Computed values

According to r2SCAN+rVV10, P42/mnm TiO2(100)/R-3c AlF3(01-12) has a work of separation W_sep of 1.20 J m-2, a shortest interfacial contact distance of 1.89 Å and an interfacial dipole of -2.53 eV. According to r2SCAN+rVV10 with HSE06 band edges, Im-3m Nb(110) deposited on P-3m1 Nd2O3(0001) (remark: this method failed a lab check: a barrier's change between two metals on one substrate; 4f levels left out) has a φBn of 1.13 eV and a φBp of 4.14 eV. At the r2SCAN level, the interface between a-AlYO3 and 4H-SiC (remark: a learned potential made the glass) shows an insulator mass density ρ of 4.06 g cm⁻³ and a gate dielectric optical permittivity ε_opt of 3.22. According to r2SCAN+rVV10, P6/mmm YSi2(10-10)/F-43m GaP(110) (remark: this method failed a lab check: work of separation) has a work of separation W_sep of 0.832 J m-2. According to HSE06, wolframite-type WZnO4 has a theoretical smallest valence-to-conduction band separation at the same k-point of 4.44 eV and a theoretical band gap in the presence of spin-orbit coupling of 4.41 eV. According to r2SCAN+rVV10 with HSE06 band edges, P-3m1 Pr2O2S(0001) on top of Fd-3m Si(111), fit 2 (remark: 4f levels left out) has a valence band offset of Pr2O2S with respect to Si of -2.25 eV and a conduction band offset of Pr2O2S with respect to Si of 0.512 eV. At the r2SCAN+rVV10 level, Fm-3m CoSi2(111)/P63/mmc Al5C3N(0001) shows a shortest interfacial contact distance of 2.06 Å and an interfacial dipole of 1.79 eV. At the HSE06 + spin-orbit coupling level, the In0.375Al0.5Ga0.125As/In0.375Ga0.625As0.8125Sb0.1875 heterojunction on InP(001) shows a conduction band offset of In0.375Ga0.625As0.8125Sb0.1875 with respect to In0.375Al0.5Ga0.125As of -0.437 eV, a valence band offset of In0.375Al0.5Ga0.125As with respect to In0.375Ga0.625As0.8125Sb0.1875 of -0.433 eV, a theoretical band gap of In0.375Al0.5Ga0.125As of 1.38 eV and a theoretical band gap of In0.375Ga0.625As0.8125Sb0.1875 of 0.505 eV. At the r2SCAN+rVV10 level, F-43m AlP(110)/Cc Cu2GeSe3(010) shows a work of separation W_sep of 1.74 J m-2, a shortest interfacial contact distance of 2.23 Å and an interfacial dipole of -0.287 eV. According to r2SCAN+rVV10 with HSE06 band edges, Pm-3m Na3OCl(100) on top of Fd-3m Ge(100) has a valence band offset of Na3OCl with respect to Ge of -2.97 eV and a conduction band offset of Na3OCl with respect to Ge of 0.0164 eV. At the r2SCAN+rVV10 level, Pnnm FeAs2(001) on Fm-3m HfO2(111) shows a work of separation W_sep of 1.03 J m-2, a shortest interfacial contact distance of 1.85 Å and an interfacial dipole of 0.0917 eV. According to r2SCAN+rVV10, Cmcm YGe(001)/Pnma IrSi(010) has a work of separation W_sep of 2.68 J m-2, a shortest interfacial contact distance of 2.42 Å and a Φ(YGe) − Φ(IrSi) of -1.80 eV. According to r2SCAN+rVV10 with HSE06 band edges, Pm-3m KMgF3(110) on top of Fd-3m Si(110), fit 4 has a valence band offset of KMgF3 with respect to Si of -6.75 eV and a conduction band offset of KMgF3 with respect to Si of 1.93 eV. At the r2SCAN+rVV10 level, double-layer SnS (remark: this method failed a lab check: normal stiffness) shows a normal stiffness per unit area of 86.8 GPa/nm. At the r2SCAN+rVV10 level, P63/mmc LaSeF(10-10) on Fd-3m Si(100), fit 2 shows a shortest interfacial contact distance of 1.79 Å and an interfacial dipole of -1.14 eV. At the r2SCAN+rVV10 with HSE06 band edges level, TiNBr on PtTe2 (remark: unreliable, as it has next to no gap; this method failed a lab check: barrier for holes) shows a valence band offset of PtTe2 with respect to TiNBr of 1.84 eV. At the r2SCAN+rVV10 with HSE06 band edges level, P21/m Zn3Mo2O9(10-2) on top of P42/mnm TiO2(110), fit 2 shows a valence band offset of Zn3Mo2O9 with respect to TiO2 of 0.424 eV and a conduction band offset of Zn3Mo2O9 with respect to TiO2 of 1.45 eV. According to r2SCAN+rVV10, Fm-3m Pt(100)/F-43m GaN(100), fit 2 has a shortest interfacial contact distance of 2.01 Å and an interfacial dipole of -1.49 eV. At the r2SCAN+rVV10 level, P42/mnm RuO2(100) on P63/mmc Pt2B(0001) shows a work of separation W_sep of 1.87 J m-2, a shortest interfacial contact distance of 1.99 Å and a Φ(RuO2) − Φ(Pt2B) of 0.401 eV. At the r2SCAN+rVV10 level, single-layer ZrS3 contacted by CuZn(110) shows a Wad (unrelaxed) of 0.612 J m-2, an interlayer spacing at the contact of 2.63 Å, a contact work function of 4.80 eV and a ΔE_vac on adding the sheet of -0.133 eV. At the r2SCAN+rVV10 level, R-3c Al2O3(01-12) on R-3c Ga2O3(10-11), fit 3 shows a work of separation W_sep of 2.01 J m-2, a shortest interfacial contact distance of 1.83 Å and an interfacial dipole of -0.400 eV. According to r2SCAN, Lu4Ra3O9 (space group No. 166) has a r2SCAN high-frequency relative permittivity of 4.12. At the r2SCAN+rVV10 level, Fm-3m CoSi2(111) on Fm-3m CaO(100) shows a shortest interfacial contact distance of 1.78 Å and an interfacial dipole of 3.43 eV. At the r2SCAN+rVV10 level, Pm-3m LuPd(110)/P213 RuSi(110) (remark: this method failed a lab check: work of separation) shows a work of separation W_sep of 3.62 J m-2.